Crystal, Space group, Functional, Result
Sr2(O2)F2, No. 12, r²SCAN, effective mass of holes in the a direction 1.6 m0; mh* (∥ b) 2.7 m0
PbNpZrO6, No. 163, r²SCAN, ΔHf -2.83 eV/atom
TiVO4, No. 1, r2SCAN+U, average Bader charge of Ti 2.41 e; average Bader charge of V 2.23 e; average Bader charge of O -1.16 e
Au4InSn5, No. 71, r²SCAN, ħω_p 5.14 eV; r.m.s. Fermi speed 8.44 ×10⁵ m/s; ρλ 16.5 ×10⁻¹⁶ Ω m²; lowest plasma frequency ωp 4.55 eV; largest principal value of ωp 6.03 eV; product of resistivity and electron mean free path along the most favourable axis 12.8 ×10⁻¹⁶ Ω m²
NaLi2PS4, No. 121, r²SCAN, "mh (∥ ab) 3.1 m0; c-axis hole mass mh,c 1.7 m0"
Ta4FeC2, No. 63, r2SCAN+SOC, Fe orbital magnetic moment (spin quantization axis along b) 0.095 μ_B; m_orb(Fe) for M ∥ a 0.097 μ_B
C9H15NO7, Cc, r2SCAN+rVV10, CBM effective mass 3.30 m0
MgNi2Pd8, P-1, r²SCAN, ħω_p 3.99 eV; r.m.s. Fermi speed 3.62 ×10⁵ m/s; ρλ 14.1 ×10⁻¹⁶ Ω m²; lowest plasma frequency ωp 3.90 eV; largest principal value of ωp 4.07 eV; product of resistivity and electron mean free path along the most favourable axis 13.4 ×10⁻¹⁶ Ω m²
Tl2HgPuS4, No. 10, r2SCAN+rVV10, ΔHf -0.87 eV/atom
Ca2CuF6, No. 136, r²SCAN, ΔHf -3.35 eV/atom
CsSb2F7, No. 15, r²SCAN, bulk modulus 18 GPa
SrCu2GaF8, P-1, r²SCAN, bulk modulus 46 GPa
IrInSn2, No. 63, r²SCAN, interband ε2 averaged over 800–2500 nm 27
LiPdGeO4, No. 74, r²SCAN, mean Bader basin volume V_Bader of Li 3.4 Å3; mean Bader basin volume V_Bader of Pd 12.9 Å3; mean Bader basin volume V_Bader of Ge 6.2 Å3; mean Bader basin volume V_Bader of O 13.2 Å3
HoZnIn, P63/mmc, r²SCAN, mean atomic volume 22.1 A^3/atom
Ag7Zn2InSb2, No. 65, r²SCAN, absorptive part of the interband relative permittivity at 3 eV 10; absorptive part of the interband relative permittivity at 5 eV 4.5
BaSr2In2O6, No. 107, r²SCAN, "DOS effective mass md* of the conduction band 0.37 m0; effective density of states in the conduction band at room temperature 5.6e+18 cm⁻³; CB1–CB2 separation 1.89 eV; effective hole mass 0.89 m0; m*_DOS,h 1.8 m0; Nv at room temperature 6.1e+19 cm⁻³"
In5Bi3, No. 65, r2SCAN+rVV10, nearest-neighbour bond length d(In–Bi) 3.30 Å; nearest-neighbour In–In distance 3.33 Å; nearest-neighbour Bi–Bi distance 3.36 Å
SrNiRuGa2, No. 119, r²SCAN, density of states at the Fermi level 0.29 per eV per atom
BaCa3Al8, No. 156, r²SCAN, density of states at the Fermi level 0.46 per eV per atom
RbMnAs2O7, No. 2, r2SCAN+U, distance to the convex hull 0.0 meV per atom; density ρ 4.08 g/cm³
δ-Cd(IO3)2, -, r2SCAN+SOC, spin-splitting energy ΔE (VB) 15 meV; conduction-band spin splitting Δc 40 meV; spin-splitting parameter α of the conduction band 0.46 eV Å
NaAgIrF6, P-31c, r²SCAN, calculated band gap 0.21 eV
YGaAl, No. 12, r²SCAN, Al 3p orbital occupancy per atom 2.1; barycentre of the filled part of the Al 3p band referenced to the Fermi energy -3.02 eV